First-principles data

crystal; symmetry; system; functional; result
ordered Sn₁.₅Ge₀.₅SiN₄; Pm; -0.75% biaxial strain in the (010) plane; GGA-PBEsol; "energy relative to the unstrained cell 1.618 meV/atom; mean in-plane stress, positive in tension -2.335 GPa"
GeSbSe; Pnna; +1.5% biaxial strain in the (001) plane; PBE+D3(BJ); "energy relative to the unstrained cell 2.354 meV/atom; mean in-plane stress, positive in tension 0.901 GPa"
VMo₂Si₆; Fmmm; +3% biaxial strain in the (100) plane; MACE-MPA-0 (machine-learned potential); "energy relative to the unstrained cell 37.93 meV/atom; mean in-plane stress, positive in tension 14.29 GPa"
AlBiO3; R-3; +2.4% biaxial strain in the (0001) plane; MACE-MPA-0+D3(BJ) (machine-learned potential); "energy relative to the unstrained cell 8.200 meV/atom; mean in-plane stress, positive in tension 4.098 GPa"
Mg₆CuSn; Amm2; +2% biaxial strain in the (001) plane; CHGNet 0.3.0 (machine-learned potential); "energy relative to the unstrained cell 1.732 meV/atom; mean in-plane stress, positive in tension 0.684 GPa"
TiAsCl; P3m1; +2% biaxial strain in the (0001) plane; PBE+D3(BJ); "energy relative to the unstrained cell 4.930 meV/atom; mean in-plane stress, positive in tension 2.320 GPa"
Ga₂AlAs₃; Imm2; -0.8% biaxial strain in the (001) plane; GFN1-xTB (tight binding); "energy relative to the unstrained cell 0.791 meV/atom; mean in-plane stress, positive in tension -0.694 GPa"
ordered In₀.₂₅Ga₀.₂₅Al₀.₅N; I4̄2m; +6.75% shear strain between [100] and [001]; MACE-MPA-0 (machine-learned potential); "energy relative to the unstrained cell 24.37 meV/atom; shear stress 9.414 GPa"
2H-WSe₂; -; -2% biaxial strain in the (0001) plane; DFT-LDA; "energy relative to the unstrained cell 12.67 meV/atom; mean in-plane stress, positive in tension -5.312 GPa"
TiW₃; C2/m; -1% uniaxial strain along [010]; EAM (force field); "energy relative to the unstrained cell 1.683 meV/atom; uniaxial stress, positive in tension -3.313 GPa"
BaTiO3; Amm2; +1.2% biaxial strain in the (100) plane; r2SCAN meta-GGA; "energy relative to the unstrained cell 1.413 meV/atom; mean in-plane stress, positive in tension 1.797 GPa"
SnSTe; -; two-dimensional (2D) nanosheet, +0.5% biaxial strain in its plane; GGA-PBE; "energy relative to the unstrained cell 0.323 meV/atom; mean in-plane stress, positive in tension 0.627 N/m"